Computed values

Crystal	Case	Functional	Remark	Result
clean Pt(111)	one impact of a neutral 14.3 eV Xe atom, 45° off-normal incidence, aimed along a line 0.70 Å from one top-layer Pt atom and 1.57 Å from another, substrate temperature 0 K	r²SCAN molecular dynamics	not checked against measurements; one trajectory, not a mean	final count N_broken of broken slab bonds 0.00
clean W(100)	one impact of a neutral 15 eV He atom, incident along the normal, on a line that passes 1.46 Å from W at the top and 1.59 Å from W at the top, slab at 0 K	r²SCAN molecular dynamics	not checked against measurements; one trajectory, not a mean	number of the slab's bonds left broken (between the atoms that remain, after relaxing) 0.00
(2×1)-reconstructed silicon (100) surface with one bromine atom bonded to each dimer atom	one impact of a neutral 25 eV H atom, incident along the normal, aimed at a point 0.1 Å from the highest Si atom, on a line that passes 0.77 Å from Br 2.1 Å above the top and 0.10 Å from Si at the top, slab at 0 K	r²SCAN molecular dynamics	not checked against measurements; one trajectory, not a mean	final count N_broken of broken slab bonds 0.00